First-principles data

According to DD-PBE0 on HSE06 geometries, W_Hf–V_O in monoclinic HfO2 (charge -1, spin 3/2, on the O site with 3 Hf at a mean 2.08 Å, about C1 symmetry, nucleus: W with 5 O at 2.02 to 2.68 Å, part of the defect and with the most spin) (remark: transition-metal guests' couplings missed their lab check; much of the isotropic part may be the PAW potential's error; the PAW potential made test molecules' isotropic parts too large; the orbital term is left out, and may be large; the isotropic part lacks core polarization) has a tungsten-183 isotropic HFCC of -109 MHz.

At the DFT-HSE06 level, Al_Hf–W_Hf in HfO4Zr (Pc) (polar orthorhombic phase, Hf and Zr in alternate (001) planes, charge 0, spin 1/2, about C1 symmetry, nucleus: W with 7 O at 1.89 to 2.29 Å, part of the defect and with the most spin) (remark: transition-metal guests' couplings missed their lab check; much of the isotropic part may be the PAW potential's error; the PAW potential made test molecules' isotropic parts too large; the orbital term is left out, and may be large; the isotropic part lacks core polarization; in a test radical the isotropic part was over 25% off the all-electron value) shows a tungsten-183 isotropic HFCC of -179 MHz.